Task: estimate the r2SCAN result for a TaW electrode on a-HfO2 (remark: a learned potential made the glass).
Answer: separated-electrode WF 4.08 eV and unrelaxed W_sep 3.50 J/m2

Q: What does r2SCAN give for AlNi on amorphous ZrO2 (remark: a learned potential made the glass)?
A: The separated-electrode WF is 4.20 eV and the unrelaxed W_sep is 2.18 J/m2.

Q: What does r2SCAN give for a SbTa electrode on a-Al2O3 (remark: a learned potential made the glass)?
A: The separated-electrode WF is 4.52 eV and the unrelaxed W_sep is 0.194 J/m2.

Q: What does r2SCAN give for a GaNb electrode on a-HfO2 (remark: a learned potential made the glass)?
A: The separated-electrode WF is 4.22 eV and the unrelaxed W_sep is 1.23 J/m2.

Q: What does r2SCAN give for a PdTa electrode on a-Al2O3 (remark: a learned potential made the glass)?
A: The separated-electrode WF is 4.29 eV and the unrelaxed W_sep is 1.50 J/m2.

Task: estimate the r2SCAN result for an Ir3Mo electrode on a-ZrO2 (remark: a learned potential made the glass).
Answer: separated-electrode WF 4.71 eV and unrelaxed W_sep 2.51 J/m2

Q: What does r2SCAN give for Sb3Pt on amorphous Al2O3 (remark: a learned potential made the glass)?
A: The separated-electrode WF is 4.48 eV and the unrelaxed W_sep is 0.207 J/m2.

Task: estimate the r2SCAN result for a Mn3Zn electrode on a-HfO2 (remark: a learned potential made the glass).
Answer: separated-electrode WF 4.06 eV and unrelaxed W_sep 1.55 J/m2

Q: What does r2SCAN give for a Ta3V electrode on a-HfO2 (remark: a learned potential made the glass)?
A: The separated-electrode WF is 3.92 eV and the unrelaxed W_sep is 3.47 J/m2.

Q: What does r2SCAN give for an AlIn electrode on a-Al2O3 (remark: a learned potential made the glass)?
A: The separated-electrode WF is 4.05 eV and the unrelaxed W_sep is 1.05 J/m2.

Q: What does r2SCAN give for a FeSi3 electrode on a-Al2O3 (remark: a learned potential made the glass)?
A: The separated-electrode WF is 4.68 eV and the unrelaxed W_sep is 1.23 J/m2.

Task: estimate the r2SCAN result for a La3Ti electrode on a-Al2O3 (remark: a learned potential made the glass).
Answer: separated-electrode WF 2.69 eV

Task: estimate the r2SCAN result for a Hf3Lu electrode on a-ZrO2 (remark: a learned potential made the glass).
Answer: separated-electrode WF 3.43 eV and unrelaxed W_sep 4.34 J/m2

Q: What does r2SCAN give for La on amorphous ZrO2 (remark: a learned potential made the glass)?
A: The separated-electrode WF is 2.82 eV.

Task: estimate the r2SCAN result for Au on amorphous Al2O3 (remark: a learned potential made the glass).
Answer: separated-electrode WF 5.14 eV and unrelaxed W_sep 0.398 J/m2

Q: What does r2SCAN give for an AlSb electrode on a-Al2O3 (remark: a learned potential made the glass)?
A: The separated-electrode WF is 4.19 eV and the unrelaxed W_sep is 1.52 J/m2.

Task: estimate the r2SCAN result for a Hf electrode on a-HfSiO4 (remark: a learned potential made the glass).
Answer: separated-electrode WF 3.42 eV and unrelaxed W_sep 2.79 J/m2

Task: estimate the r2SCAN result for Tl3Lu on amorphous ZrO2 (remark: a learned potential made the glass).
Answer: separated-electrode WF 3.35 eV and unrelaxed W_sep 1.66 J/m2

Task: estimate the r2SCAN result for a Tc electrode on a-ZrO2 (remark: a learned potential made the glass).
Answer: separated-electrode WF 4.25 eV and unrelaxed W_sep 2.84 J/m2

Task: estimate the r2SCAN result for AlMo on amorphous HfSiO4 (remark: a learned potential made the glass).
Answer: separated-electrode WF 4.22 eV and unrelaxed W_sep 1.13 J/m2

Q: What does r2SCAN give for a PtTc electrode on a-HfO2 (remark: a learned potential made the glass)?
A: The separated-electrode WF is 4.76 eV and the unrelaxed W_sep is 2.21 J/m2.

Task: estimate the r2SCAN result for Zr on amorphous Al2O3 (remark: a learned potential made the glass).
Answer: separated-electrode WF 3.42 eV and unrelaxed W_sep 3.43 J/m2

Q: What does r2SCAN give for a Nb3Ir electrode on a-ZrO2 (remark: a learned potential made the glass)?
A: The separated-electrode WF is 3.89 eV and the unrelaxed W_sep is 3.23 J/m2.

Q: What does r2SCAN give for an AlHf electrode on a-Al2O3 (remark: a learned potential made the glass)?
A: The separated-electrode WF is 3.76 eV and the unrelaxed W_sep is 2.39 J/m2.

Q: What does r2SCAN give for a PbTc electrode on a-ZrO2 (remark: a learned potential made the glass)?
A: The separated-electrode WF is 3.92 eV and the unrelaxed W_sep is 0.296 J/m2.

Task: estimate the r2SCAN result for a Zr3Pt electrode on a-HfSiO4 (remark: a learned potential made the glass).
Answer: separated-electrode WF 3.31 eV and unrelaxed W_sep 2.41 J/m2

Task: estimate the r2SCAN result for a BaHf electrode on a-HfO2 (remark: a learned potential made the glass).
Answer: separated-electrode WF 2.46 eV and unrelaxed W_sep 2.40 J/m2

Task: estimate the r2SCAN result for Ir3V on amorphous ZrO2 (remark: a learned potential made the glass).
Answer: separated-electrode WF 4.62 eV and unrelaxed W_sep 2.45 J/m2

Q: What does r2SCAN give for OsSb on amorphous ZrO2 (remark: a learned potential made the glass)?
A: The separated-electrode WF is 4.40 eV and the unrelaxed W_sep is 0.152 J/m2.

Task: estimate the r2SCAN result for Ga3Be on amorphous ZrO2 (remark: a learned potential made the glass).
Answer: separated-electrode WF 4.12 eV and unrelaxed W_sep 1.52 J/m2

Q: What does r2SCAN give for a TiSi electrode on a-Al2O3 (remark: a learned potential made the glass)?
A: The separated-electrode WF is 3.78 eV and the unrelaxed W_sep is 1.76 J/m2.